First-principles data

hybrid DFT (HSE06) gives Ag₂Zn₂TeO₆ [#12] a calculated E_g (direct) of 2.109 eV.
DFT-PBEsol predicts that Cu₃In₂ScO₆ [#12] (remark: without LO-TO splitting) has a highest optical phonon frequency at Γ of 665 cm-1.